DFT results

- amorphous InGaZnO4 (a-InGaZnO4), O atom (of a hydroxyl; neighbours In at 2.13 Å (which has 5 O), In at 2.17 Å (6 O); H at 0.985 Å; 0.98 Å from the defect) at an O vacancy holding two H (charge 0; as one H on metal and a hydroxyl; the missing O was bonded to 3 In; nearest metals In at 2.0 Å, In at 2.1 Å, In at 2.3 Å, Zn at 3.0 Å and Zn at 3.2 Å): r²SCAN (remark: such values missed their lab check; a learned potential made the glass; it may ionize in a larger cell; includes a lasting rearrangement of the glass; the sign means little, as η is near 1) ¹⁷O QCC (C_Q) -4.28 MHz, η (EFG) 0.93